First-principles data

| compound | case | method | remark | charge state stable throughout the band gap of amorphous In3GaZn2O8 [e] |
|---|---|---|---|---|
| regular O atom (as a self-trapping site) near the interface of amorphous HfO2 on amorphous In3GaZn2O8 | z = 5.3 Å into a-HfO2 (z = 0 at interface 2), bonding neighbors: 2 Hf | r²SCAN | one site in one model; shallow levels aren't counted | 0.00 |
| substitutional W on an In site near the amorphous Al2O3/amorphous In3GaZn2O8 interface | 0.3 Å into the a-In3GaZn2O8 from interface 1 | HISS | one site in one model; shallow levels aren't counted | 3 |